Simulation summary

| formula | case | method | remark | theoretical HOMO–LUMO gap of the doped supercell over the sampled k-points [eV] |
|---|---|---|---|---|
| diamond (Fd-3m) with 1.56% of the C atoms replaced by Te (2.8×10²¹ cm⁻³) | periodic array of neutral dopants, at the undoped r2SCAN lattice, site symmetry 3m, no spin-orbit coupling | r2SCAN | not checked against measurements; another form is close in energy, and other methods may prefer it | 0.210 |